Relaxed structures from a DFT study of 4H-SiC (P63mc) with Tl on 6.25% of the Si sites (3.0×10²¹ cm⁻³); periodic array of neutral dopants, site beside 4 C (hexagonal), at the undoped r2SCAN lattice

They can include metastable forms, forms that only their symmetry keeps from distorting, and reference structures, such as a clean host or a free molecule. Many lattices were held, and may come from another functional.

A doped cell (TlSi15C16), relaxed in r2SCAN on the undoped crystal's lattice:
{"group": "P3m1", "cell": {"a": 6.156, "c": 10.077}, "sites": [["C", "1a", 0, 0, 0.2183], ["C", "1a", 0, 0, 0.6877], ["C", "1b", "1/3", "2/3", 0.9361], ["C", "1c", "2/3", "1/3", 0.4377], ["C", "3d", 0.0005, 0.5003, 0.1876], ["C", "3d", 0.0013, 0.5006, 0.6842], ["C", "3d", 0.1686, 0.3372, 0.4413], ["C", "3d", 0.3713, 0.1856, 0.9273], ["Si", "1a", 0, 0, 0.499], ["Si", "1b", "1/3", "2/3", 0.7472], ["Si", "1c", "2/3", "1/3", 0.2501], ["Si", "3d", 0.0011, 0.5005, 0.9999], ["Si", "3d", 0.0011, 0.5006, 0.5001], ["Si", "3d", 0.1681, 0.3363, 0.256], ["Si", "3d", 0.3384, 0.1692, 0.7452], ["Tl", "1a", 0, 0, 0.0084]]}

A doped cell (TlSi15C16), relaxed in r2SCAN on the undoped crystal's lattice:
{"group": "P3m1", "cell": {"a": 6.156, "c": 10.077}, "sites": [["C", "1a", 0, 0, 0.1876], ["C", "1a", 0, 0, 0.6866], ["C", "1b", "1/3", "2/3", 0.9309], ["C", "1c", "2/3", "1/3", 0.4655], ["C", "3d", 0.003, 0.5015, 0.6904], ["C", "3d", 0.0395, 0.5197, 0.1761], ["C", "3d", 0.1672, 0.3344, 0.4382], ["C", "3d", 0.3325, 0.1663, 0.9376], ["Si", "1a", 0, 0, 0.4995], ["Si", "1a", 0, 0, 0.9998], ["Si", "1b", "1/3", "2/3", 0.7499], ["Si", "3d", 0.0021, 0.5011, 0.5054], ["Si", "3d", 0.0053, 0.5026, 0.9946], ["Si", "3d", 0.167, 0.334, 0.2503], ["Si", "3d", 0.3327, 0.1663, 0.75], ["Tl", "1c", "2/3", "1/3", 0.2543]]}
